First-principles data

formula & case & theory & remark & result \\
\hline
bixbyite indium(III) oxide & In-site Fe, S$_6$ In site, charge state +2, 3 unpaired e⁻ & HSE06 (partly with r2SCAN force constants) + T-matrix & not checked against measurements; the defect's scattering is probably a little low; a charged defect's resonance can depend on the cell's size; leaves out scattering by the defect's spin or reorientation; the change in the bonds probably reaches beyond the atoms calculated & lowest resonant phonon-scattering frequency (sharp or broad, from the scattering phase shifts) 4.0 THz \\
nitrogen vacancy with an added chlorine atom near the interface of Al$_2$O$_3$ deposited on Al$_{0.25}$Ga$_{0.75}$N(0001) & d = 1.5 Å into Al$_{0.25}$Ga$_{0.75}$N, interface 1: Ga-polar Al$_{0.25}$Ga$_{0.75}$N(0001)/Al$_2$O$_3$ & HISS & one site in one model; the defect moves or rebonds away from this site; a lower state of another sort isn't counted; not checked against measurements & binding energy (positive if bound) relative to a free Cl atom (Fermi level at the VBM of Al0.25Ga0.75N) 0.28 eV \\